First-principles data

Task: estimate the r2SCAN+rVV10 result for La4As3Se (I4/mmm, #139).
Answer: density of electronic states at ε_F 0.25 per eV per atom

Task: estimate the DFT-r2SCAN result for Ba2CuIn3 (Cm, #8).
Answer: ⟨q_Bader⟩(Ba) 1.16 e, ⟨q_Bader⟩(Cu) -0.58 e and ⟨q_Bader⟩(In) -0.58 e

Q: What does r2SCAN+rVV10 give for C12H9NO4 (P-1, #2)?
A: The CBM effective mass is 8.60 m_e.

Q: What does DFT-r2SCAN give for Ti3Au4Al2 (P-3m1, #164)?
A: The Drude plasma frequency is 3.14 eV, the root-mean-square Fermi velocity is 3.91 ×10⁵ m/s, the ρ_0λ product is 20.8 ×10⁻¹⁶ Ω m², the ħω_p,min is 3.02 eV, the max. plasma freq. is 3.20 eV and the ρλ product along the best axis is 20.3 ×10⁻¹⁶ Ω m².

Task: estimate the r2SCAN+rVV10 result for Rb2NaInBi2 (Ibam).
Answer: electric field gradient (EFG) V_zz at rubidium nuclei -2.16 ×10²¹ V/m², Rb-site field-gradient asymmetry parameter 0.06, Rb quadrupolar coupling constant C_Q (absolute value) 6.97 MHz, highest Rb NQR frequency 3.49 MHz, electric field gradient (EFG) V_zz at sodium nuclei 0.54 ×10²¹ V/m² and Na-site field-gradient asymmetry parameter 0.35

Task: estimate the r2SCAN+U result for BaLaCuCmO5 (Cmmm).
Answer: ΔE_hull 6 meV atom⁻¹, theoretical density 8.31 g/cm3, total magnetic moment 0.00 μB per formula unit and heat of formation with spin-orbit effects included -2.902 eV atom⁻¹

Task: estimate the DFT-HSE06 result for K3Bi2PuSe6 (C2/m, #12).
Answer: theoretical E_g (direct) 2.49 eV

Task: estimate the r2SCAN+U shifted to the HSE06 gap result for HgCoNpO6 (P-31c, #163).
Answer: theoretical absorption onset energy minus bandgap 0.05 eV, direct optical absorption onset E_onset at 10 μm⁻¹ 3.20 eV, direct optical absorption coefficient α at λ = 589 nm 1.6 per μm and ideal solar cell efficiency η (thickness L = 0.5 μm, direct absorption) 20.2 %